DFT results

| formula | symmetry | system | method | remark | result |
|---|---|---|---|---|---|
| Re3Ge | Pm-3n | - | r²SCAN | - | average DOS within approximately ±0.2 eV of the Fermi level 0.894 states/eV per atom |
| orthorhombic Ag2Se3 | Immm | - | AM05 | - | average DOS within approximately ±0.2 eV of the Fermi level 0.406 states/eV per atom |
| orthorhombic Zr3CdO | Cmcm | - | r²SCAN | - | average DOS within approximately ±0.2 eV of the Fermi level 0.561 states/eV per atom; Hill-averaged shear modulus GH 70.08 GPa; E_VRH 178.4 GPa; νH 0.273; vL (polycrystal) 5.533 km s⁻¹; speed of sound (shear waves, polycrystal) 3.093 km s⁻¹ |
| Cu2ZnSi2 | C2/m | -2% biaxial strain in the (001) plane | r²SCAN | - | average DOS within approximately ±0.2 eV of the Fermi level 0.262 states/eV per atom; mean biaxial stress (tension positive) -2.001 GPa |
| tetragonal NiVSrAs2 | I-4m2 | - | r²SCAN | - | average DOS within approximately ±0.2 eV of the Fermi level 0.420 states/eV per atom; electron spin polarization in an energy window around EF 37.39 %; Hill-averaged shear modulus GH 32.03 GPa; E_VRH 83.37 GPa; elastic modulus C11 139.3 GPa; elastic modulus C12 39.04 GPa |
| tetragonal Ru3NbTa2 | P4/mmm | at 5 GPa | PBEsol | - | average DOS within approximately ±0.2 eV of the Fermi level 0.777 states/eV per atom |
| WFe3Si2 | P4/mmm | at 3 GPa | SCAN+rVV10 | - | average DOS within approximately ±0.2 eV of the Fermi level 0.360 states/eV per atom |
| cubic Al4Rh3Pt | Im-3m | on the lattice of PtNi3Al4 | OFR2 | - | average DOS within approximately ±0.2 eV of the Fermi level 0.491 states/eV per atom |
| cubic GaPtIrFe | F-43m | on the lattice of FeIrNiGa | r2SCAN+rVV10 | - | average DOS within approximately ±0.2 eV of the Fermi level 0.677 states/eV per atom; Fermi-surface average of vF 2.953 10⁵ m/s; electron spin polarization in an energy window around EF -59.39 %; largest on-site spin moment 3.185 μ_B |
| hexagonal PbPd2 | P6_3/mmc | - | vdW-DF-cx | doubtful: the average over energy may be far from the value at the Fermi level itself, and can even change the other way | average DOS within approximately ±0.2 eV of the Fermi level 0.523 states/eV per atom |
| T′-La2CuO4 | I4/mmm | - | HSE06 | - | average DOS within approximately ±0.2 eV of the Fermi level 0.083 states/eV per atom |
| tetragonal Pt3V2 | I4/mmm | - | PBEsol | - | average DOS within approximately ±0.2 eV of the Fermi level 0.670 states/eV per atom |